Calculated properties

| crystal | space group | functional | nearest neighbours (Fe–Co) [Å] | nearest neighbours (Fe–Fe) [Å] | nearest neighbours (Fe–Si) [Å] |
|---|---|---|---|---|---|
| Co2Fe8Si | C2/m | r2SCAN | 2.43 | 2.44 | 2.46 |